DFT results

According to DD-PBE0 + transition-state theory with r2SCAN prefactors, an interstitial H2 molecule in amorphous InGaZnO4 (mean over sites beside voids) (remark: a learned potential made the glass; not checked against measurements) has a log10 rate of the lowest-barrier H2 diffusion hop, in s⁻¹, charge state 0, T = 100 °C of 1.6, a log10 rate of the lowest-barrier H2 diffusion hop, in s⁻¹, charge state 0, T = 250 °C of 4.7 and a log10 rate of the lowest-barrier H2 diffusion hop, in s⁻¹, charge state 0, T = 400 °C of 6.5.